Mn6ZnGaC2 [Fm-3m, cubic]
functional: PBE
enthalpy of formation: -0.07 eV/atom

lutetium tantalate [Cmc21, orthorhombic]
functional: HSE06
enthalpy of formation: -3.26 eV/atom

CdAl2SnN4 [Pc]
functional: r²SCAN
enthalpy of formation: -0.74 eV/atom

NbCo2Pd [I4/mmm, tetragonal]
functional: r²SCAN
enthalpy of formation: -0.06 eV/atom

Ba3Y4O9 [R-3c]
functional: r²SCAN
enthalpy of formation: -3.48 eV/atom

ThCoIrSi2 [P4/nmm], no spin
functional: r²SCAN
enthalpy of formation: -0.89 eV/atom

Ca3Pt3CuAs4 [Pmmm]
functional: r²SCAN
enthalpy of formation: -0.94 eV/atom

Cs2Ag2F5 [P4/mmm, tetragonal]
functional: r2SCAN+rVV10
enthalpy of formation: -2.09 eV/atom

Li2SnSe3 [P-31m]
functional: r2SCAN+rVV10
enthalpy of formation: -0.92 eV/atom

Li9Si2 [R-3m, rhombohedral]
functional: PBE
enthalpy of formation: -0.19 eV/atom

hexagonal cesium manganese fluoride [P63/mmc, hexagonal]
functional: r²SCAN
enthalpy of formation: -2.98 eV/atom

Cs2Pd3TlS2 [P-3m1, trigonal]
functional: r²SCAN
enthalpy of formation: -0.65 eV/atom